| Crystal | Case | Method | Remark | N↑ − N↓ summed over all Hf atoms [electrons] | N↑ − N↓ summed over all N atoms [electrons] | N↑ − N↓ summed over all Nb atoms [electrons] | N↑ − N↓ summed over all O atoms [electrons] |
|---|---|---|---|---|---|---|---|
| baddeleyite-type HfO2 | complex of substitutional niobium on the hafnium site and a nitrogen interstitial, charge +1, spin 1/2, about C1 symmetry | r²SCAN on HSE06 geometries | this charge is never the stable one | 0.02 | 0.54 | -0.02 | 0.47 |